Simulation summary

When a neutral O vacancy in Sr3Ga2O6 (I4/mmm) is calculated with r2SCAN+rVV10, the ΔM_tot per vacancy is 0.00 μ_B.
When Ho2Sn2O7 (Fd-3m) is calculated with HSE06 (remark: 4f levels left out), the calculated direct band gap is 4.52 eV and the calculated band gap including spin-orbit coupling is 4.51 eV.
When silver on the indium site (AgIn) in Ba₄In₂Te₂Se₅ (#127) is calculated with the study of a defect (r2SCAN+rVV10, against HSE06's band edges), the defect formation energy E_f (EF at midgap, most favorable chemical potentials) is 0.28 eV.
We ran r2SCAN on the (110) surface of Sr₈Fe₃N₈ (#12) and found that its electron work function is 2.18 eV.
We ran r2SCAN on Nb₃B₂ (#127) (NM calculation) and found that its cell volume per atom is 12.7 A^3/atom.
When SnSe2 (P-3m1) is measured, the formation enthalpy is -124.7 kJ/mol (298 K). We ran vdW-DF-cx on 1T-stannic selenide and found that its formation energy from the elements is -0.34 eV atom⁻¹.
When GdCu₅Al₇ (#44) is calculated with r2SCAN, the total magnetic moment per atom is 0.00 μB per atom.
When TiMo4 (R-3m) is calculated with r2SCAN, the bulk modulus B0 is 239 GPa.
We ran G0W0 from r2SCAN on ordered Sc₀.₂₅Al₀.₇₅N (#8) and found that its calculated lowest direct G₀W₀ quasiparticle gap including SOC is 5.57 eV and its calculated G₀W₀+SOC gap difference Eg(direct) − Eg(fundamental) is 0.14 eV.
When AcHf₂N₃ (#71) is calculated with r2SCAN, the cell volume per atom is 14.8 A^3/atom.
When ordered BeSn₀.₅Si₀.₅P₂ (#82) is calculated with HSE06, the calculated bandgap energy is 1.62 eV.
We ran r2SCAN on BeB₂C₂ (#59) and found that its ρ_calc is 2.33 g/cm^3, its ΔE vs. competing phases is 12 meV atom⁻¹ and its cohesive energy Ec is 6.41 eV atom⁻¹.